Within r²SCAN + SOC, electrons in NdBr3 (Cmcm) is found to have a Seebeck coefficient at 600 K (doping 1e+18 per cm³) of -595 μV/K, a Seebeck coefficient at 600 K (doping 1e+19 per cm³) of -397 μV/K, a Seebeck coefficient at 600 K (doping 1e+20 per cm³) of -207 μV/K and a Seebeck coefficient at 600 K (doping 1e+21 per cm³) of -69 μV/K.
Holes in Ca2LaSbO6 (P21/c) was studied in HSE06 + SOC, where its Seebeck coefficient at 600 K (doping 1e+18 per cm³) equals 757 μV/K, its Seebeck coefficient at 600 K (doping 1e+19 per cm³) equals 559 μV/K, its Seebeck coefficient at 600 K (doping 1e+20 per cm³) equals 363 μV/K and its Seebeck coefficient at 600 K (doping 1e+21 per cm³) equals 181 μV/K.
Within HSE06 + SOC, CB electrons in B1 AgBr is found to have a Seebeck coefficient at 600 K (doping 1e+18 per cm³) of -387 μV/K, a Seebeck coefficient at 600 K (doping 1e+19 per cm³) of -198 μV/K and a Seebeck coefficient at 600 K (doping 1e+20 per cm³) of -62 μV/K.
Within r²SCAN + SOC, free holes in YCuHfS4 (No. 74) (remark: The undoped crystal's own electrons and holes change the coefficient by 10 μV/K or more up to 10¹⁹ per cm³ at 600 K and up to 10²⁰ at 900 K, and the second set's often at heavier doping and lower temperature too. Those values, of which some even have their sign reversed, hang on the gap, and on giving electrons and holes the same relaxation time. r2SCAN usually makes a gap too narrow. HSE06 gives these bands a gap of 0.99 eV) is found to have a Seebeck coefficient at 600 K (doping 1e+18 per cm³) of -21 μV/K, a Seebeck coefficient at 600 K (doping 1e+19 per cm³) of 320 μV/K, a Seebeck coefficient at 600 K (doping 1e+20 per cm³) of 219 μV/K and a Seebeck coefficient at 600 K (doping 1e+21 per cm³) of 105 μV/K.
Within HSE06 + SOC, CB electrons in YBiO4 (No. 14) is found to have a Seebeck coefficient at 600 K (doping 1e+18 per cm³) of -485 μV/K, a Seebeck coefficient at 600 K (doping 1e+19 per cm³) of -290 μV/K, a Seebeck coefficient at 600 K (doping 1e+20 per cm³) of -122 μV/K and a Seebeck coefficient at 600 K (doping 1e+21 per cm³) of -39 μV/K.
Within r²SCAN + SOC, CB electrons in TlInS2-III (remark: The undoped crystal's own electrons and holes change the coefficient by 10 μV/K or more up to 10¹⁸ per cm³ at 600 K and up to 10¹⁹ at 900 K, and the second set's often at heavier doping and lower temperature too. Those values hang on the gap, and on giving electrons and holes the same relaxation time. r2SCAN usually makes a gap too narrow. HSE06 gives these bands a gap of 0.82 eV) is found to have a Seebeck coefficient at 600 K (doping 1e+18 per cm³) of -437 μV/K, a Seebeck coefficient at 600 K (doping 1e+19 per cm³) of -308 μV/K and a Seebeck coefficient at 600 K (doping 1e+20 per cm³) of -131 μV/K.
Holes in CaSnO3 (Imma) was studied in r²SCAN + SOC, where its Seebeck coefficient at 600 K (doping 1e+18 per cm³) equals 783 μV/K, its Seebeck coefficient at 600 K (doping 1e+19 per cm³) equals 585 μV/K, its Seebeck coefficient at 600 K (doping 1e+20 per cm³) equals 389 μV/K and its Seebeck coefficient at 600 K (doping 1e+21 per cm³) equals 211 μV/K.
CB electrons in Na2SiO3 (No. 36) was studied in HSE06 + SOC, where its Seebeck coefficient at 600 K (doping 1e+18 per cm³) equals -488 μV/K, its Seebeck coefficient at 600 K (doping 1e+19 per cm³) equals -293 μV/K and its Seebeck coefficient at 600 K (doping 1e+20 per cm³) equals -120 μV/K.
Within HSE06 + SOC, holes in NaP15 (P-1) is found to have a Seebeck coefficient at 600 K (doping 1e+18 per cm³) of 719 μV/K, a Seebeck coefficient at 600 K (doping 1e+19 per cm³) of 521 μV/K, a Seebeck coefficient at 600 K (doping 1e+20 per cm³) of 323 μV/K and a Seebeck coefficient at 600 K (doping 1e+21 per cm³) of 129 μV/K.
Within HSE06 + SOC, holes in MgZr(SO4)3 (R3c) (remark: The holes are so heavy that they may hop rather than move in bands, which the calculation assumes) is found to have a Seebeck coefficient at 600 K (doping 1e+18 per cm³) of 790 μV/K, a Seebeck coefficient at 600 K (doping 1e+19 per cm³) of 592 μV/K, a Seebeck coefficient at 600 K (doping 1e+20 per cm³) of 394 μV/K and a Seebeck coefficient at 600 K (doping 1e+21 per cm³) of 204 μV/K.
CB electrons in CuGaSeS (No. 24) was studied in HSE06 + SOC, where its Seebeck coefficient at 600 K (doping 1e+18 per cm³) equals -350 μV/K, its Seebeck coefficient at 600 K (doping 1e+19 per cm³) equals -168 μV/K and its Seebeck coefficient at 600 K (doping 1e+20 per cm³) equals -53 μV/K.
Within r²SCAN + SOC, holes in kesterite Cu2ZnGeS4 (I-4) (remark: The undoped crystal's own electrons and holes change the coefficient by 10 μV/K or more up to 10¹⁸ per cm³ at 900 K, and the second set's often at heavier doping and lower temperature too. Those values hang on the gap, and on giving electrons and holes the same relaxation time. r2SCAN usually makes a gap too narrow. HSE06 gives these bands a gap of 1.91 eV) is found to have a Seebeck coefficient at 600 K (doping 1e+18 per cm³) of 696 μV/K, a Seebeck coefficient at 600 K (doping 1e+19 per cm³) of 499 μV/K, a Seebeck coefficient at 600 K (doping 1e+20 per cm³) of 307 μV/K and a Seebeck coefficient at 600 K (doping 1e+21 per cm³) of 141 μV/K.